Computed values

Formula; Space group; Theory; Formation energy [eV per atom]
Ag2CuSn2; I4/mmm; DFT-PBEsol; 0.05